According to the RPA on formation and cohesion (on r2SCAN's orbitals), Fe2Co3Si [Cmmm, #65] (remark: from ferromagnetic hcp Co) has a formation energy by the RPA of -0.252 eV per atom.
At the the RPA on formation and cohesion (on r2SCAN's orbitals) level, VCoSi [Pnma, #62] (remark: from ferromagnetic hcp Co) shows a formation energy by the RPA of -0.50 eV per atom.
According to the RPA on formation and cohesion (on r2SCAN's orbitals), TiCoPt [Cmcm] (remark: from hcp Ti and ferromagnetic hcp Co) has a formation energy by the RPA of -0.61 eV per atom.
According to the RPA on formation and cohesion (on r2SCAN's orbitals), RbBi2 [Fd-3m, #227] has a formation energy by the RPA of -0.332 eV per atom.
According to the RPA on formation and cohesion (on r2SCAN's orbitals), In2Se2S [R3m, #160] (remark: from fcc In) has a formation energy by the RPA of -0.673 eV per atom.
As measured, TiS2 (P-3m1) has a formation enthalpy of -1.406 eV/atom (hexagonal, 298 K). At the the RPA on formation and cohesion (on r2SCAN's orbitals) level, TiS2 (titanium disulfide) [P-3m1, #164] (remark: from hcp Ti) shows a formation energy by the RPA of -1.40 eV per atom.
At the the RPA on formation and cohesion (on r2SCAN's orbitals) level, Sr3(BO3)P [P63/mmc, #194] shows a formation energy by the RPA of -2.59 eV per atom and a cohesive energy by the RPA of 5.20 eV per atom.
According to the RPA on formation and cohesion (on r2SCAN's orbitals), LiCaAs [Pnma, #62] (remark: from grey As) has a formation energy by the RPA of -1.18 eV per atom.
At the the RPA on formation and cohesion (on r2SCAN's orbitals) level, SrAl2As2O7 [R32, #155] (remark: from grey As) shows a formation energy by the RPA of -2.60 eV per atom.
According to the RPA on formation and cohesion (on r2SCAN's orbitals), Mn3Pd5 [Cmmm, #65] (remark: from α-Mn) has a formation energy by the RPA of -0.529 eV per atom.
According to the RPA on formation and cohesion (on r2SCAN's orbitals), ZrNbH4 [P4/mmm] (remark: from hcp Zr) has a formation energy by the RPA of -0.37 eV per atom.
According to the RPA on formation and cohesion (on r2SCAN's orbitals), H-lanthanum borate has a formation energy by the RPA of -3.31 eV per atom.
According to the RPA on formation and cohesion (on r2SCAN's orbitals), CsGa2 [P21/m, #11] has a formation energy by the RPA of -0.099 eV per atom.
At the the RPA on formation and cohesion (on r2SCAN's orbitals) level, Heusler MgNi2Sn (remark: from white Sn) shows a formation energy by the RPA of -0.31 eV per atom.
According to the RPA on formation and cohesion (on r2SCAN's orbitals), La3Ni2In7 [Cmmm, #65] (remark: from fcc In) has a formation energy by the RPA of -0.47 eV per atom.
According to the RPA on formation and cohesion (on r2SCAN's orbitals), CaY6Si2S14 [P3, #143] has a formation energy by the RPA of -1.98 eV per atom and a cohesive energy by the RPA of 5.22 eV per atom.